DFT results

Cu2AgIn (P4/mmm) was studied in PBE+D4, where its enthalpy of formation equals 0.0 eV atom⁻¹.
A sheet of WSeTe (two layers, turned 180°, Te over Se) was studied in r²SCAN, where its calculated band gap equals 0.9 eV.